Computed values

Within GGA-PBEsol, Ba4Se3S (Pm-3m) is found to have a birefringence Δn (n<sub>e</sub> − n<sub>o</sub>) of 0.000.
Within LDA, ordered ZnTe<sub>0.25</sub>Se<sub>0.75</sub> (P-43m, no. 215) is found to have a birefringence Δn (n<sub>e</sub> − n<sub>o</sub>) of 0.000.
Within GGA-PBEsol, Ca4Te3Se (Pm-3m) is found to have a birefringence Δn (n<sub>e</sub> − n<sub>o</sub>) of 0.000.
Within GGA-PBEsol, In<sub>3</sub>BP<sub>4</sub> (P-43m, no. 215) is found to have a birefringence Δn (n<sub>e</sub> − n<sub>o</sub>) of 0.000.
ordered Li<sub>2</sub>Se<sub>0.75</sub>S<sub>0.25</sub> (Pm-3m, no. 221) was studied in GGA-PBEsol, where its birefringence Δn (n<sub>e</sub> − n<sub>o</sub>) equals 0.000.
K8Se3S (Pm-3m) was studied in GGA-PBEsol, where its birefringence Δn (n<sub>e</sub> − n<sub>o</sub>) equals 0.000.
Sr<sub>4</sub>H<sub>4</sub>Br<sub>3</sub>Cl (I4mm, no. 107) was studied in GGA-PBEsol, where its birefringence Δn (n<sub>e</sub> − n<sub>o</sub>) equals 0.009.
Rb4BrCl3 (Pm-3m) was studied in GGA-PBEsol, where its birefringence Δn (n<sub>e</sub> − n<sub>o</sub>) equals 0.000.
NaLiN<sub>2</sub>O<sub>6</sub> (R-3, no. 148) was studied in GGA-PBEsol, where its birefringence Δn (n<sub>e</sub> − n<sub>o</sub>) equals -0.260.
CdMg<sub>2</sub>S<sub>3</sub> (I-4m2, no. 119) was studied in GGA-PBEsol, where its birefringence Δn (n<sub>e</sub> − n<sub>o</sub>) equals -0.015.
zinc-blende CdTe (F-43m) (at 1.5 GPa) was studied in GGA-PBEsol, where its birefringence Δn (n<sub>e</sub> − n<sub>o</sub>) equals 0.000.
Within GGA-PBEsol, BeZnS<sub>2</sub> (P3m1, no. 156) (remark: doubtful) is found to have a birefringence Δn (n<sub>e</sub> − n<sub>o</sub>) of 0.064.
CuAg<sub>3</sub>I<sub>4</sub> (P-43m, no. 215) was studied in GGA-PBEsol, where its birefringence Δn (n<sub>e</sub> − n<sub>o</sub>) equals 0.000.
CuAu-ordered Ga<sub>0.5</sub>Al<sub>0.5</sub>N was studied in GGA-PBEsol, where its birefringence Δn (n<sub>e</sub> − n<sub>o</sub>) equals -0.006.
Within GGA-PBEsol, K<sub>2</sub>MgZnF<sub>6</sub> (Fm-3m, no. 225) is found to have a birefringence Δn (n<sub>e</sub> − n<sub>o</sub>) of 0.000.
LiI (Fm-3m) was studied in LDA, where its birefringence Δn (n<sub>e</sub> − n<sub>o</sub>) equals 0.000.